DFT results

| crystal | space group | system | functional | remark | result |
|---|---|---|---|---|---|
| amorphous indium-gallium oxide (1:5 In:Ga) | - | O atom (of a hydroxyl; neighbours Ga at 1.85 Å (which has 4 O), In at 2.12 Å (6 O); H at 1.019 Å; 1.02 Å from the defect) at interstitial H (charge +1; as a hydroxyl; nearest metals Ga at 2.4 Å, Ga at 2.5 Å, In at 2.5 Å, Ga at 2.7 Å and Ga at 3.3 Å) | HSE06 ΔSCF on r2SCAN geometries | a learned potential made the glass; without the cell's charged background, about 0.2 eV higher per unit of positive charge | core-level O 1s binding-energy shift (relative to its element's mean in the defect-free film) 0.69 eV |
| SiO₂/Si(110) interface | - | O atom (bonded to 2 Si at 1.61 to 1.64 Å with an angle of 149°; 2.4 Å from the defect's centre; 0.4 Å into the amorphous SiO2 from the interface) at interstitial H (charge +1; 0.6 Å into the Si from the interface) in a stack | HSE06 ΔSCF | atoms' shifts narrowly missed their lab check; one small model of the interface | core-level O 1s binding-energy shift (relative to the same atom without the defect) 0.81 eV |
| a-In–Ga–Zn–O with cation ratio In:Ga:Zn = 3:1:1 | - | O atom (neighbours Zn at 1.99 Å (which has 4 O), In at 2.15 Å (5 O), In at 2.15 Å (5 O), In at 2.17 Å (6 O); 2.56 Å from the defect) at an O vacancy (charge 0; the missing O was bonded to 4 In; nearest metals In at 1.8 Å, In at 2.1 Å, In at 2.4 Å, In at 2.6 Å and In at 3.8 Å) | HSE06 ΔSCF on r2SCAN geometries | not checked against measurements; a learned potential made the glass | core-level O 1s binding-energy shift (relative to its element's mean in the defect-free film) 0.10 eV |
| hydroxylated (0001) surface of wurtzite ZnO with 5.6 bridging OH groups per nm² | - | O atom (in C10H14InO4; bonded to C and In; one of 4 alike) of the adsorbed product of the step O-H* + In(acac)3 → O-In(acac)2* + Hacac, surface coverage 0.92 nm⁻² | r2SCAN ΔSCF on r2SCAN+rVV10 geometries | not checked against measurements; the slab has an unscreened polarization field; the product may have lower forms | core-level O 1s binding-energy shift (relative to O bonded to C and In in gaseous In(acac)3) -1.54 eV; initial-state part of the O 1s shift (relative to O bonded to C and In in gaseous In(acac)3) -0.66 eV; final-state (screening) part of the O 1s shift (relative to O bonded to C and In in gaseous In(acac)3) -0.88 eV |
| orthorhombic Hf0.5Zr0.5O2(100) on amorphous SiO2 | - | O atom (bonded to 1 Si at 1.65 Å, 1 Zr at 2.07 Å and 1 Hf at 2.47 Å; 3.6 Å from the defect's centre; at the interface) at an O vacancy with added 2 H (charge +2; 0.7 Å into the amorphous SiO2 from the interface) in a stack | r2SCAN ΔSCF on HSE06 geometries | atoms' shifts narrowly missed their lab check; one small model of the interface; the alloy is an ordered stand-in; includes a wider rearrangement of the stack | core-level O 1s binding-energy shift (relative to the same atom without the defect) 0.66 eV |
| amorphous gallium-zinc oxide (1:2 Ga:Zn) | - | O atom (neighbours Ga at 1.85 Å (which has 4 O), Ga at 1.92 Å (4 O), Zn at 1.96 Å (4 O); 2.76 Å from the defect) at an O vacancy (charge 0; the missing O was bonded to 2 Ga and 1 Zn; nearest metals Zn at 1.5 Å, Ga at 1.9 Å, Ga at 2.4 Å, Zn at 3.2 Å and Zn at 3.4 Å) | r2SCAN ΔSCF | not checked against measurements; a learned potential made the glass | core-level O 1s binding-energy shift (relative to its element's mean in the defect-free film) 0.46 eV |
| pristine NiSi(010) in the Pnma setting with b as the smallest lattice parameter | - | O atom (bonded to C, and to Si of the surface) of intact adsorbed dicobalt hexacarbonyl tert-butylacetylene, surface coverage 0.44 nm⁻² | PBEsol ΔSCF on r2SCAN+rVV10 geometries | not checked against measurements; the thin slab distorts; the surface is metastable, as it has a lower form; partly dissociated, with a bond stretched by over 18%; a bond of the surface opens | core-level O 1s binding-energy shift (relative to O bonded to C in gaseous CCTBA, after adding the adsorbate-free surface's work function) -2.35 eV |
| monoclinic HfO₂(010) sandwiched between Pt(111) electrodes | - | O atom (bonded to 3 Hf at 2.02 to 2.22 Å; 2.6 Å from the defect's centre; 3.7 Å into the monoclinic HfO2(010) from the electrode's outer plane) at interstitial O (1.9 Å into the monoclinic HfO2(010) from the electrode's outer plane) in a stack | r2SCAN ΔSCF | atoms' shifts narrowly missed their lab check; one small model of the interface | core-level O 1s binding-energy shift (relative to the same atom without the defect) -0.32 eV |
| a-In–Ga–Zn–O with cation ratio In:Ga:Zn = 2:1:3 | - | O atom (neighbours Zn at 2.03 Å (which has 4 O), In at 2.10 Å (5 O), Zn at 2.17 Å (5 O), In at 2.17 Å (6 O); 3.36 Å from the defect) at an O vacancy (charge 0; the missing O was bonded to 2 In and 2 Zn; nearest metals Zn at 1.4 Å, In at 1.8 Å, Zn at 1.9 Å, In at 2.5 Å and In at 3.5 Å) | LAK ΔSCF on r2SCAN geometries | not checked against measurements; a learned potential made the glass | core-level O 1s binding-energy shift (relative to its element's mean in the defect-free film) -0.34 eV |
| a-InGaZnO₄ | - | O atom (neighbours Ga at 1.87 Å (which has 4 O), Zn at 1.95 Å (4 O), Zn at 2.24 Å (5 O), In at 2.26 Å (6 O); 2.58 Å from the defect) at an O vacancy (charge +2; the missing O was bonded to 1 In, 1 Ga and 2 Zn; nearest metals Zn at 2.2 Å, Zn at 2.4 Å, Ga at 2.5 Å, In at 2.6 Å and Ga at 3.5 Å) | r2SCAN ΔSCF | not checked against measurements; a learned potential made the glass; without the cell's charged background, about 0.2 eV higher per unit of positive charge | core-level O 1s binding-energy shift (relative to its element's mean in the defect-free film) 0.47 eV |
| a-Al₂O₃/a-InGaZnO₄ stack | - | O atom (bonded to 4 Al at 1.85 to 1.98 Å; 4.0 Å from the defect's centre; 1.1 Å into the amorphous Al2O3 from the interface) at an O vacancy (charge +2; 5.1 Å into the amorphous Al2O3 from the interface) in a stack | r2SCAN ΔSCF on HSE06 geometries | atoms' shifts narrowly missed their lab check; one small model of the interface; includes a wider rearrangement of the stack; not converged with the cell's size | core-level O 1s binding-energy shift (relative to the mean line inside the amorphous Al2O3 without the defect) 1.79 eV |
| orthorhombic Hf0.5Zr0.5O2 between TiN(111) electrodes with 5.6 more O per nm² | - | O atom (bonded to 1 Al at 1.78 Å, 1 Hf at 2.10 Å and 1 Zr at 2.22 Å; bonded to the added Al; 3.7 Å into the orthorhombic Hf0.5Zr0.5O2 from the electrode's outer plane that the polarization points away from) at Al on Zr's site (3.1 Å into the orthorhombic Hf0.5Zr0.5O2 from the electrode's outer plane that the polarization points away from) in a stack | r2SCAN ΔSCF | atoms' shifts narrowly missed their lab check; one small model of the interface; the oxide has a head-to-head domain wall; the shift's zero is unsure by a few tenths of an eV | core-level O 1s binding-energy shift (relative to the mean line 3 to 5.5 Å from the metal in the orthorhombic Hf0.5Zr0.5O2 without the defect) -0.35 eV |
| SiO₂ on InGaZnO₄ (both amorphous, model 2) | - | O atom (bonded to 1 Si at 1.62 Å and 2 In at 2.04 to 2.36 Å; 3.1 Å from the defect's centre; 0.5 Å into the amorphous InGaZnO4 from the interface) at an O vacancy with added 2 H (charge +2; 1.1 Å into the amorphous SiO2 from the interface) in a stack | r2SCAN ΔSCF on HSE06 geometries | atoms' shifts narrowly missed their lab check; one small model of the interface | core-level O 1s binding-energy shift (relative to the mean line inside the amorphous InGaZnO4 without the defect) 1.84 eV |
| a-Al₂O₃/a-SiO₂ stack | - | O atom (bonded to 1 Si at 1.70 Å and 2 Al at 1.78 to 1.86 Å; 4.0 Å from the defect's centre; 0.6 Å into the amorphous Al2O3 from the interface) at an O vacancy with added 2 H (charge +4; 2.4 Å into the amorphous Al2O3 from the interface) in a stack | PBEsol ΔSCF on HSE06 geometries | atoms' shifts narrowly missed their lab check; one small model of the interface; includes a wider rearrangement of the stack; an unsure alignment; atoms move off their sites; the passivant doesn't stay bonded at the defect | core-level O 1s binding-energy shift (relative to the mean line inside the amorphous Al2O3 without the defect) 2.20 eV; initial-state part of the O 1s shift (relative to the mean line inside the amorphous Al2O3 without the defect) 1.98 eV; final-state (screening) part of the O 1s shift (relative to the mean line inside the amorphous Al2O3 without the defect) 0.22 eV |
| a-SiO₂ on monolayer MoS₂ | - | O atom (bonded to 1 H at 1.38 Å and 1 Si at 1.55 Å with an angle of 134°; 0.0 Å from the defect's centre; 1.5 Å into the amorphous SiO2 from the interface) at an O dangling bond (backed by one Si) (charge -1; 1.5 Å into the amorphous SiO2 from the interface) in a stack | r2SCAN ΔSCF on HSE06+D3(BJ) geometries | atoms' shifts narrowly missed their lab check; one small model of the interface | core-level O 1s binding-energy shift (relative to the same atom without the defect) -4.68 eV |
| a-In–Ga–Zn–O with cation ratio In:Ga:Zn = 2:3:1 | - | O atom (neighbours Ga at 1.84 Å (which has 4 O), Ga at 1.86 Å (4 O), In at 2.14 Å (5 O); 2.4 Å from the defect) at interstitial H (charge -1; as H on metal; nearest metals Ga at 1.9 Å, In at 1.9 Å, Ga at 3.0 Å, Ga at 3.2 Å and Ga at 3.3 Å) | HSE06 ΔSCF on r2SCAN geometries | not checked against measurements; a learned potential made the glass; usually not the lowest form at this charge; without the cell's charged background, about 0.2 eV higher per unit of positive charge | core-level O 1s binding-energy shift (relative to its element's mean in the defect-free film) -0.34 eV |
| amorphous In-Ga oxide (In:Ga = 1:2) | - | O atom (of those within 4 Å) whose 1s level changes most at an O vacancy (charge 0) | HSE06 ΔSCF on r2SCAN geometries | not checked against measurements; a learned potential made the glass; some sites may ionize in a larger cell; some sites include a lasting rearrangement of the glass | core-level O 1s binding-energy shift (relative to its element's mean in the defect-free film, mean over the 3 sites where it's bonded to 2 In and 2 Ga) 0.00 eV; core-level O 1s binding-energy shift (relative to its element's mean in the defect-free film, mean over the 14 sites where it's bonded to 1 In and 2 Ga) 0.03 eV |
| bare, unpassivated (101) surface of the anatase polymorph of TiO₂ | - | O atom (bonded to C, and to Ti of the surface) of intact adsorbed CF3COOH, surface coverage 0.86 nm⁻² | r2SCAN ΔSCF on r2SCAN+rVV10 geometries | not checked against measurements | core-level O 1s binding-energy shift (relative to O bonded to C in gaseous CF3COOH) -1.21 eV; initial-state part of the O 1s shift (relative to O bonded to C in gaseous CF3COOH) 0.57 eV; final-state (screening) part of the O 1s shift (relative to O bonded to C in gaseous CF3COOH) -1.78 eV |
| monoclinic HfO₂ | P2₁/c, no. 14 | pair made of a La-for-Hf substitution and a Si-for-Hf substitution, charge -1, atom: O with 3 Hf at 2.02 to 2.14 Å, 3.2 Å from the defect | r2SCAN ΔSCF | such values missed their lab check | core-level O 1s binding-energy shift (relative to the same site in the perfect crystal) -1.19 eV; core-level O 1s binding-energy shift (relative to the mean over O's sites in the perfect crystal) -0.94 eV; initial-state part of the O 1s shift (relative to the same site in the perfect crystal) -1.14 eV; final-state (screening) part of the O 1s shift (relative to the same site in the perfect crystal) -0.05 eV |
| bare Rh(111) | - | O atom (bonded to Mo) of intact adsorbed MoOCl4, coverage 1.01 per nm² | RPBE ΔSCF on r2SCAN+rVV10 geometries | not checked against measurements; at best metastable, as a reacted form is lower; a charge-transfer final state, so the main line may lie higher | core-level O 1s binding-energy shift (relative to O bonded to Mo in gaseous MoOCl4, after adding the adsorbate-free surface's work function) -3.89 eV |
| HfO₂/SiO₂ gate stack on Si(110) | - | O atom (bonded to 4 Hf at 2.10 to 2.38 Å; 2.7 Å from the defect's centre; 4.2 Å into the amorphous HfO2 from the SiO2/HfO2 interface nearest the channel's lower face) at an O vacancy (charge 0; 4.8 Å into the amorphous HfO2 from the SiO2/HfO2 interface nearest the channel's upper face) in a stack | HSE06 ΔSCF | atoms' shifts narrowly missed their lab check; one small model of the interface; not converged with the cell's size | core-level O 1s binding-energy shift (relative to the same atom without the defect) 0.23 eV |
| amorphous Ga2O3 | - | O atom (neighbours Ga at 1.81 Å (which has 4 O), Ga at 1.85 Å (4 O), Ga at 2.01 Å (4 O); 2.46 Å from the defect) at an O vacancy with one H 2.1 Å away (charge -1; as H on metal; the missing O was bonded to 3 Ga; the metals nearest to the vacant site are Ga at 1.4 Å, Ga at 1.6 Å, Ga at 2.2 Å, Ga at 3.2 Å and Ga at 3.6 Å) | LAK ΔSCF on r2SCAN geometries | not checked against measurements; a learned potential made the glass; metals trap two of the electrons; without the cell's charged background, about 0.2 eV higher per unit of positive charge | core-level O 1s binding-energy shift (relative to its element's mean in the defect-free film) -0.44 eV |
| zircon-type HfSiO₄ | - | hafnium–oxygen divacancy, charge 0, atom: O with 1 O at 1.49 Å and 1 Si at 1.70 Å, 1.9 Å from the defect | r2SCAN ΔSCF | such values missed their lab check; less sure, as charge may have moved towards the hole | core-level O 1s binding-energy shift (relative to the perfect crystal) 1.77 eV; final-state (screening) part of the O 1s shift (relative to the perfect crystal) -0.24 eV |
| Si₄O₅N₂/Si(001) interface | - | O atom (bonded to 2 Si at 1.68 Å with an angle of 145°; 3.7 Å from the defect's centre; 2.7 Å into the amorphous Si4O5N2 from the other interface) at interstitial H (charge +1; 4.9 Å into the amorphous Si4O5N2 from the interface) in a stack | PBEsol ΔSCF on HSE06 geometries | atoms' shifts narrowly missed their lab check; one small model of the interface | core-level O 1s binding-energy shift (relative to the same atom without the defect) 0.43 eV; initial-state part of the O 1s shift (relative to the same atom without the defect) 0.45 eV; final-state (screening) part of the O 1s shift (relative to the same atom without the defect) -0.02 eV |
| a-HfO₂/a-InGaZn₄O₇ stack | - | O atom (bonded to 1 Ga at 1.97 Å, 2 Zn at 1.98 to 2.06 Å and 1 In at 2.14 Å; 2.6 Å from the defect's centre; 3.5 Å into the amorphous InGaZn4O7 from the interface) at an O vacancy (charge 0; 2.7 Å into the amorphous InGaZn4O7 from the interface) in a stack | r2SCAN ΔSCF on HSE06 geometries | atoms' shifts narrowly missed their lab check; one small model of the interface | core-level O 1s binding-energy shift (relative to the mean line inside the amorphous InGaZn4O7 without the defect) 0.09 eV |
| orthorhombic-phase Hf₀.₅Zr₀.₅O₂ layer contacted on both sides by W(001), with oxygen added at 6.0 atoms nm⁻² | - | O atom (bonded to 1 Hf at 2.05 Å and 2 W at 2.07 to 2.14 Å; 0.1 Å from the defect's centre; 1.4 Å outside the electrode's outer plane that the polarization points away from) at an O vacancy (1.4 Å outside the electrode's outer plane that the polarization points away from) in a stack | r2SCAN ΔSCF | atoms' shifts narrowly missed their lab check; one small model of the interface; the stack has a lower, rebuilt form; atoms move off their sites; the defect has rebonded away from its first site | core-level O 1s binding-energy shift (relative to the same atom without the defect) 0.54 eV |
| HfZrO₄ | Pc, no. 7 | pair made of a Mg-for-Hf substitution and an Y-for-Zr substitution, polar orthorhombic phase, Hf and Zr in alternate (001) planes, charge -1, atom: O with 1 O at 1.50 Å, 1 Mg at 2.22 Å, 1 Y at 2.29 Å and 1 Zr at 2.34 Å, 2.2 Å from the defect | PBEsol ΔSCF on r2SCAN geometries | such values missed their lab check; less sure, as charge may have moved towards the hole | core-level O 1s binding-energy shift (relative to the same site in the perfect crystal) 2.13 eV; core-level O 1s binding-energy shift (relative to the mean over O's sites in the perfect crystal) 1.90 eV |
| amorphous gallium-zinc oxide (1:5 Ga:Zn) | - | O atom (neighbours Ga at 1.87 Å (which has 4 O), Zn at 1.89 Å (3 O), Zn at 1.99 Å (4 O), Zn at 2.37 Å (4 O); 2.66 Å from the defect) at an O vacancy (charge +2; the missing O was bonded to 1 Ga and 2 Zn; nearest metals Zn at 2.2 Å, Zn at 2.3 Å, Ga at 2.7 Å, Ga at 3.1 Å and Zn at 3.3 Å) | HSE06 ΔSCF on r2SCAN geometries | not checked against measurements; a learned potential made the glass; includes a lasting rearrangement of the glass; without the cell's charged background, about 0.2 eV higher per unit of positive charge | core-level O 1s binding-energy shift (relative to its element's mean in the defect-free film) 0.61 eV |
| amorphous indium-gallium oxide (1:1 In:Ga) | - | O atom (neighbours Ga at 1.88 Å (which has 4 O), In at 2.05 Å (4 O), In at 2.13 Å (5 O)), defect-free, melt-quenched sample 7 | HSE06 ΔSCF on r2SCAN geometries | not checked against measurements; a learned potential made the glass | core-level O 1s binding-energy shift (relative to its element's mean in the defect-free film) 0.55 eV |
| bare Si(111), with adatoms and rest atoms (2×2) | - | O atom (in ClMoO2; bonded to Mo, and to Si of the surface; one of 2 alike) of reacted MoO2Cl2 (split into ClMoO2 (on Si) and Cl (on Si)), coverage 0.65 per nm² | HSE06 ΔSCF on r2SCAN+rVV10 geometries | not checked against measurements; the real surface's full reconstruction is left out; other products may be lower; less sure, as electrons probably drifted into a level that the hole pulls down | core-level O 1s binding-energy shift (relative to O bonded to Mo in gaseous MoO2Cl2) -3.16 eV |
| a-In–Ga–Zn–O with cation ratio In:Ga:Zn = 4:1:1 | - | O atom (neighbours In at 2.19 Å (which has 6 O), In at 2.20 Å (6 O), In at 2.24 Å (6 O), In at 2.36 Å (6 O), In at 2.46 Å (6 O)), defect-free, melt-quenched sample 6 | LAK ΔSCF on r2SCAN geometries | not checked against measurements; a learned potential made the glass | core-level O 1s binding-energy shift (relative to its element's mean in the defect-free film) 0.00 eV |
| amorphous gallium-zinc oxide (1:1 Ga:Zn) | - | O atom (of a hydroxyl; neighbours Zn at 1.89 Å (which has 4 O), Zn at 1.98 Å (4 O); H at 0.970 Å; 0.97 Å from the defect) at interstitial H (charge -1; as a hydroxyl; nearest metals Zn at 2.4 Å, Zn at 2.4 Å, Zn at 2.6 Å, Zn at 2.7 Å and Zn at 3.2 Å) | r2SCAN ΔSCF | a learned potential made the glass; metals trap two of the electrons; includes a lasting rearrangement of the glass; without the cell's charged background, about 0.2 eV higher per unit of positive charge | core-level O 1s binding-energy shift (relative to its element's mean in the defect-free film) 0.73 eV |